Calculated properties

Task: estimate the r2SCAN with semicore states result for a Zn atom (bonded to 4 O at 1.90 to 2.08 Å) in amorphous InGaZnO4 quenched at 3 K/ps (quenched structure 7, no defects) (remark: such values missed their lab check; a learned potential made the glass).
Answer: quadrupole coupling C_Q of ⁶⁷Zn -24.8 MHz